First-principles data

1. clean Si(100)-p(2×2) with buckled dimers, surface Si atom (bonded to 3 Si, and to N of the adsorbate; 0.2 Å below the adsorbate-free surface's top heavy atom) beside intact adsorbed SiMe3(NMe2), adsorbate coverage of 0.85 per nm²: r²SCAN+rVV10 shortest bond length Si-Si 2.39 Å, longest bond length Si-Si 2.44 Å, bond length Si-N (to the adsorbate) 1.98 Å